r2SCAN+rVV10 gives Ta2NiCSe (space group R-3m) a density of 11.35 g/cc, an energy relative to competing phases of 192 meV/atom, a cohesive energy per atom of 6.93 eV/atom and a density of states at the Fermi level of 0.31 per eV per atom.